Computed values

Calculations on BaGeOsO6 in P312 with DFT (r2SCAN) yield a mean atomic volume of 14.4 A^3/atom. Calculations on RbKMoCl4Br2 in No. 5 with hybrid DFT (HSE06) yield a mean atomic volume of 31.0 A^3/atom.